First-principles data

| crystal | space group | case | theory | remark | result |
|---|---|---|---|---|---|
| Ag₃POSe₃ | Cm, #8 | - | HSE06 | - | calculated minimum vertical band gap 1.850 eV |
| In₄Ga₂P₅As | P3m1, #156 | - | GFN1-xTB (tight binding) | - | mean atomic volume 25.0 A^3/atom |
| CoTeBr | P3m1, #156 | - | DD-RSH-CAM | - | calculated Eg 1.83 eV |
| SrHOCl | P6₃mc, #186 | - | mBEEF | - | electron effective mass 0.45 m_0 |
| La4Y2Ge3Se3 | C2/m | - | r2SCAN | - | mean bond length between the Ge site and its 6 nearest neighbours 3.004 Å |
| Sc4PbTe3 | Pm-3m | - | r2SCAN | - | calculated Eg 0.00 eV |
| TaTiVZrS₈ | P2/m, #10 | - | HSE06+D3(BJ) | - | maximum local spin moment 1.824 μ_B |
| CuAg₂NbS₃Te | Cm, #8 | ordering with Cm symmetry, 50% of pairs unlike | GW (G0W0 from r²SCAN) | - | calculated Eg 2.48 eV |
| Pb₂VO₄ | I4/mmm, #139 | - | PBEsol | - | ΔEf -1.68 eV atom⁻¹ |
| CrGa12 | Im-3 | - | r2SCAN | doubtful | bulk modulus B 83 GPa |
| Ag₁₂In₃Au | Im3̄m, #229 | - | TM | - | density of states N(E) averaged over approximately EF ± 0.4 eV 0.277 states/eV per atom |
| Zr2ZnO | Cmcm | - | SevenNet-l3i5 (machine-learned potential) | - | mean atomic volume 16.2 A^3/atom |